First-principles data

When CuMn3Nd2Ge4 [P-4m2] is calculated with r2SCAN meta-GGA (remark: 4f levels left out), the calculated band-gap energy is 0.0 eV.

When In2SnO5 [Cmc21] is calculated with HSE06 hybrid DFT, the cell volume per atom is 14 Å3/atom.

When MoRhP [Pnma] is calculated with r2SCAN meta-GGA, the magnetic moment is 0.0 Bohr magnetons per atom.

We ran r2SCAN meta-GGA on β-K2SO4 and found that its incompressibility is 35 GPa.